Calculated properties

According to WC, V_Mg^{0} (site 1 of 5) in Mg14InSn (P4/mmm) (32 atoms/cell) (remark: doubtful) has an electronic density of states near the Fermi level (within about 0.4 eV) of 0.391 states/eV per atom.
At the HSE level, Cu substituting for Mg in Mg2LaZn3 (P6/mmm) (1 in 12) shows an electronic density of states near the Fermi level (within about 0.4 eV) of 0.369 states/eV per atom.
At the GGA-PBEsol level, Mo_W in WCrMn4 (F-43m) (1/4 substitution) shows an electronic density of states near the Fermi level (within about 0.4 eV) of 1.350 states/eV per atom.
At the HSEsol level, Ni_Ti^{0} (15-fold site) in Ti10NiSnSb4 (C2) (32 atoms/cell) shows an electronic density of states near the Fermi level (within about 0.4 eV) of 0.614 states/eV per atom.
According to optB88-vdW, As_Pd in TaPd2 (Immm) (1/18 substitution) has an electronic density of states near the Fermi level (within about 0.4 eV) of 0.551 states/eV per atom.
At the GGA-PBEsol level, Pd3Se4 (P-1) shows an electronic density of states near the Fermi level (within about 0.4 eV) of 0.485 states/eV per atom.
According to HSE, WRu2Ga (P4/mmm) has an electronic density of states near the Fermi level (within about 0.4 eV) of 0.444 states/eV per atom.
At the r²SCAN level, Nb12Fe2PdRu (Fm-3) shows an electronic density of states near the Fermi level (within about 0.4 eV) of 0.759 states/eV per atom and an enthalpy of mixing ΔH_mix from the Pm-3 end members Nb6FeRu and Nb6FePd of -8.917 meV/atom.
According to GGA-PBEsol, Mg_Bi^{0} in a sheet of MgZnBi (24 atoms/cell) has an electronic density of states near the Fermi level (within about 0.4 eV) of 0.316 states/eV per atom.
At the GGA-PBEsol level, Vac_Co^{0} (site 1 of 3) in VCo7 (P-6m2) (24 atoms/cell) (remark: doubtful) shows an electronic density of states near the Fermi level (within about 0.4 eV) of 1.154 states/eV per atom, a spin polarisation near the Fermi level of -34.21 %, a total magnetization of the cell of 21.94 μB and a maximum atom-resolved spin moment of 1.479 μB.
According to optB88-vdW, Ta2W2SSe7 (P3m1) has an electronic density of states near the Fermi level (within about 0.4 eV) of 0.364 states/eV per atom.
At the rVV10 level, Hf4TaSe10 (P-3m1) shows an electronic density of states near the Fermi level (within about 0.4 eV) of 0.244 states/eV per atom, a polycrystalline shear modulus in the Voigt-Reuss-Hill approximation of 23.96 GPa, a Young's modulus E in the Hill approximation of 59.13 GPa, a second-order elastic constant C11 of 113.1 GPa, a second-order elastic constant C12 of 24.74 GPa and a second-order elastic constant C13 of 11.89 GPa.
At the vdW-DF level, Te_i^{0} in Ba2GeTe5 (Cm) (32 atoms/cell) shows an electronic density of states near the Fermi level (within about 0.4 eV) of 0.199 states/eV per atom.
At the GGA-PBEsol level, Pt9Pd2Sb (P4/mmm) shows an electronic density of states near the Fermi level (within about 0.4 eV) of 1.202 states/eV per atom.
At the GGA-PBEsol level, Y_Ba (14-fold site) in Ba4SrInAl5 (P-6m2) (1/12 substitution) shows an electronic density of states near the Fermi level (within about 0.4 eV) of 0.652 states/eV per atom.
At the r²SCAN level, TaIrCo (P6_3/mmc) shows an electronic density of states near the Fermi level (within about 0.4 eV) of 0.640 states/eV per atom.
According to r²SCAN, Ti5ZnGa2 (C2/m) has an electronic density of states near the Fermi level (within about 0.4 eV) of 0.908 states/eV per atom.
At the HSE level, Y2Pd2Ga (P4/mbm) shows an electronic density of states near the Fermi level (within about 0.4 eV) of 0.452 states/eV per atom.
According to MS1, Au_i^{0} in NaCl-type indium arsenide (32 atoms/cell) has an electronic density of states near the Fermi level (within about 0.4 eV) of 0.463 states/eV per atom.
At the LDA level, Zr substituting for Ca (site 3 of 3) in 5H-CaAlSi (P-6m2) (1 in 15) shows an electronic density of states near the Fermi level (within about 0.4 eV) of 0.341 states/eV per atom.
At the vdW-DF-cx level, O_B in AlB2 (aluminum diboride) (P6/mmm) (6.25% O doping) shows an electronic density of states near the Fermi level (within about 0.4 eV) of 0.137 states/eV per atom.
At the HSE level, La4Ni3O8 (La438) (Fmmm) shows an electronic density of states near the Fermi level (within about 0.4 eV) of 0.203 states/eV per atom.
According to GGA-PBEsol, Ti_Nb^{0} (site 3 of 3) in Nb3TiC2Sn2 (P3m1) (32 atoms/cell) has an electronic density of states near the Fermi level (within about 0.4 eV) of 0.538 states/eV per atom.
According to LDA, Ni4GeSi3 (Cmc2_1) has an electronic density of states near the Fermi level (within about 0.4 eV) of 0.292 states/eV per atom.
At the GGA-PBEsol level, In2TeSe (R-3m) shows an electronic density of states near the Fermi level (within about 0.4 eV) of 0.464 states/eV per atom.
According to HSE, Ga_Zn^{0} in MgAg3ZnGa (P2_1/m) (36 atoms/cell) has an electronic density of states near the Fermi level (within about 0.4 eV) of 0.210 states/eV per atom.
According to r²SCAN, Ir_Rh in SrRhPF (P4/nmm) (1/8 substitution) has an electronic density of states near the Fermi level (within about 0.4 eV) of 0.431 states/eV per atom.
At the GGA-PBEsol level, Pb_In in Ir5In2Sn5 (I4mm) (1/6 substitution) (remark: doubtful: the average over energy may be far from the value at the Fermi level itself, and can even change the other way) shows an electronic density of states near the Fermi level (within about 0.4 eV) of 0.417 states/eV per atom.
At the r²SCAN level, HfAgAu7 (Fmm2) shows an electronic density of states near the Fermi level (within about 0.4 eV) of 0.441 states/eV per atom.
At the AM05 level, Co5Si3 (P63/mcm) shows an electronic density of states near the Fermi level (within about 0.4 eV) of 1.022 states/eV per atom, a spin polarisation near the Fermi level of -37.46 % and a maximum atom-resolved spin moment of 0.682 μB.
According to LDA, Sn substituting for Bi in YZrBi (I4/mmm) (1 in 10) has an electronic density of states near the Fermi level (within about 0.4 eV) of 0.992 states/eV per atom.
At the GGA-PBEsol level, TiAl2 (Cmmm) shows an electronic density of states near the Fermi level (within about 0.4 eV) of 0.490 states/eV per atom.